formula, symmetry, case, method, remark, result, measured
I2OSr2, "Cmmm, orthorhombic", -, HSE06@PBE, -, computed band gap 3.4 eV, -
SnGeO2, Cmc21, at 1 GPa, rev-vdW-DF2, -, hole mass (harmonic mean over directions) 1.024 m_e, -
tantalum niobium arsenide (TaNbAs2), "Imm2, orthorhombic", biaxially strained by +0.8% in the (100) plane, r²SCAN, -, longest distance from As to its first shell of neighbours 2.632 Å; strain normal to the (100) plane -0.679 %, -
antimony telluride (Sb2Te3), -, two-dimensional crystal, PBE+D3(BJ), -, ionization potential 4.9 eV, -
tungsten carbide (WC), "P63mc, hexagonal", "ε_biax = +2% in the (0001) plane, all other strains zero", r²SCAN, -, mean distance to the nearest neighbour 2.027 Å; shortest distance from C to its first shell of neighbours 2.015 Å; longest distance from C to its first shell of neighbours 2.082 Å, -
rock-salt CsCl, Fm-3m, at 1 GPa, GW (G0W0 from PBE), -, computed smallest direct gap 7.631 eV, "CsCl (CsCl type, Pm-3m) at ambient pressure: band gap 8.3 eV (mostly low-temperature values)"
Cd2SSe, "P-4m2, tetragonal", under uniaxial strain of +2% in the [100] direction, GGA-PBE, -, mean electron effective mass 0.09 electron masses, -
Ru3Rh2Al5 intermetallic, "P4/mmm, tetragonal", -, vdW-DF-cx, "doubtful: the k-mesh, or the interpolation on it, may be too coarse", density of states at the Fermi level 0.570 states/eV per atom, -
titanium tungsten silicide (TiWSi2), "Pmm2, orthorhombic", -, DFT-LDA, -, formation energy -0.4 eV per atom, -
lead metastannate (PbSnO3), "P4mm, tetragonal", -, GGA-PBE, doubtful: it includes the strain energy of another functional's geometry, formation energy -1.3 eV per atom, -
YGaAlN3, P3m1, -, GW (G0W0 from LDA), -, computed smallest direct gap 2.824 eV, -
scandium lutetium oxide (ScLuO3), "P3m1, trigonal", -, GW (G0W0 from PBE), doubtful: the result may have an error that comes from the set-up or the analysis, computed band gap 4.4 eV, -
AgCuIn4 intermetallic, "I422, tetragonal", -, PET-MAD-S 1.6 (machine-learned potential), -, elastic constant C44 8.02 GPa; Poisson's ratio (Hill average) 0.392; longitudinal speed of sound in a polycrystal 3.082 km/s; transverse speed of sound in a polycrystal 1.300 km/s; elastic Debye temperature 158.7 K, -
CsCl-type AuMn, -, biaxially strained by -1.5% in the (111) plane, GGA-PBE, -, lattice constant a 3.183 Å; density 12.97 g/cm³; mean distance to the nearest neighbour 2.742 Å; shortest distance from Mn to its first shell of neighbours 2.742 Å; longest distance from Mn to its first shell of neighbours 2.802 Å; strain normal to the (111) plane 0.968 %, "unstrained AuMn (β, CsCl type, Pm-3m): a = 3.255 Å"
cesium gold scandium chloride (Cs2AuScCl6), "P-3m1, trigonal", -, HSE, -, computed band gap 3.6 eV, -
W3MoS7Se, P3m1, -1% biaxial strain in the (0001) plane, PBE+D3(BJ), -, strain normal to the (0001) plane 0.330 %, -
boron phosphide (BP), "P63/mmc, hexagonal", -, r2SCAN+rVV10, -, density 2.149 g/cm³; mean distance to the nearest neighbour 1.847 Å; lattice constant a 3.199 Å; lattice constant c 7.284 Å; mean distance from the P site to its 3 nearest neighbours 1.847 Å, "BP (diamond-like, F-43m): density 2.966 g/cm³"
ZrTi3O8, P2/m, -, rigid-ion Morse (force field), without LO-TO splitting, highest zone-center phonon frequency 906 cm⁻¹, -
hafnium zirconium titanium oxide (Hf2ZrTiO8), "Cm, monoclinic", -, SevenNet-0 (machine-learned potential), -, volume 14 Å³ per atom, -
aluminum gallium oxide (Al3GaO6), "R-3, rhombohedral", biaxially strained by +2% in the (0001) plane, GGA-PBEsol, -, lattice constant a 4.927 Å; lattice constant c 26.00 Å; density 4.497 g/cm³; mean distance to the nearest neighbour 1.892 Å; shortest distance from Al to its first shell of neighbours 1.875 Å; longest distance from Al to its first shell of neighbours 2.009 Å, -
MnFeNi2 intermetallic, "Imm2, orthorhombic", biaxially strained by +1.5% in the (001) plane, GGA-PBEsol, -, net magnetic moment 0.0 μB per atom, -
yttrium indium aluminum nitride (YInAlN3), "I4mm, tetragonal", -, GGA-PBEsol, -, formation energy -0.8 eV per atom, -
anatase-type zirconia, "I41/amd, tetragonal", biaxially strained by -1% in the (001) plane, B3LYP, -, computed band gap 6.0 eV, unstrained ZrO2 (phase not stated): band gap 5.8 eV
La5Fe2Al3 intermetallic, "Cmcm, orthorhombic", -, GGA-PBE, -, largest spin moment on one atom 1.320 μB, -